{"formula": "monoclinic ZrO2", "case": "carbon substitutional on oxygen, three-coordinate oxygen site, defect charge -2", "xc": "DFT (PBEsol)", "on-site IFC of C (softest axis) [eV/Å²]": 5.1, "middle eigenvalue of the on-site force-constant matrix of C [eV/Å²]": 17.3, "on-site force constant of C along the stiffest direction [eV/Å²]": 33.1}
{"formula": "monoclinic Ga2O3", "case": "carbon substitutional on oxygen, three-coordinated O site next to two tetrahedral Ga, q = -1, 1 unpaired electron", "xc": "r2SCAN meta-GGA", "on-site IFC of C (softest axis) [eV/Å²]": 5.3, "middle eigenvalue of the on-site force-constant matrix of C [eV/Å²]": 29.1, "on-site force constant of C along the stiffest direction [eV/Å²]": 32.3}